First-principles data

ordered GaAs0.75Sb0.25 (P3m1, trigonal) / PET-OMAD-S (machine-learned potential) / elastic constant C44 28.05 GPa / Poisson's ratio (Hill average) 0.263 / Vickers hardness (empirical estimate) 4.967 GPa / longitudinal speed of sound in a polycrystal 4.358 km/s / transverse speed of sound in a polycrystal 2.471 km/s / elastic Debye temperature 283.2 K
cubic AlP, +0.5% biaxial strain in the (001) plane / PBE+D3 (remark: doubtful: the result may have an error that comes from the set-up or the analysis) / electron effective mass 0.34 electron masses